First-principles data

VASP (PBE, k-mesh) predicts that NV⁻ in strained 3C-SiC with ε = (−1, −1, −1)% has a zero-phonon line of 0.9780 eV, an electron–phonon coupling strength (Huang–Rhys factor S) of 1.31 and a z component of the Stark dipole of 0.564 D.
RPBE predicts that Ac1 B2 Os2(111) surface [Fddd, No. 70] has a RPBE adsorption energy of H of -1.00 eV, a RPBE adsorption energy of N of -0.83 eV and a RPBE adsorption energy of H relative to that of N of -0.18 eV.
r2SCAN meta-GGA predicts that the (10-14) surface of Ba3Y4O9 [R3] has a surface energy γ of 1.16 J/m².
DFT (PBEsol) predicts that Nb1 Pt5 Si1 [P4/mmm, No. 123] has a net magnetization of 0.00 μB/atom.